Computed values

Task: estimate the r2SCAN+rVV10//rev-vdW-DF2 result for the elementary step SiI3CH3* + * → SiI2CH3* + I* on TaSi2(10-12) with Si termination (remark: not checked against measurements; the surface itself rearranges).
Answer: reaction energy at infinite separation of the adsorbed species -1.49 eV

Task: estimate the HSE06-D3(BJ)//r2SCAN+rVV10 with a CCSD(T) cluster correction result for the reaction Br* + H* → HBr(g) (recombinative desorption) at two neighbouring atoms of a step's edge (Ge-Br and Ge-H) on otherwise H-covered Si(001)-2×1 with unrebonded SB steps (4.73 nm² cell) (remark: r2SCAN+rVV10 missed its lab check on barriers; a spin crossing wasn't calculated; a state with two lone dangling bonds may have a lower, spin-polarized form; the saddle may be that of another motion).
Answer: activation energy 2.67 eV and reverse barrier from the adsorbed products 0.03 eV

Task: estimate the r2SCAN+rVV10 result for the band of the Zn-C stretch of CH2 bonded to C and Zn (one mode per cell) at the reacting site after the step O-H* + ZnEt2 → O-ZnEt* + C2H6 on hydroxylated monoclinic HfO2(-111), with 2.3 terminal OH and 2.3 bridging OH per nm² (1.3 nm² cell) (remark: not checked against measurements; the product may have lower forms).
Answer: IR intensity per cell from the dynamic dipole normal to the surface 3.6 km/mol

Task: estimate the r2SCAN+rVV10 result for NH2 adsorbed on amorphous SiO2 with 4.1 Si-CH3 per nm² (coverage 0.69 per nm², intact) (remark: one small patch, and a learned potential made the glass).
Answer: min. nonbonded d(N···H), N in adsorbate, H in surface 2.57 Å and largest N-H bond length change upon adsorption 0.002 Å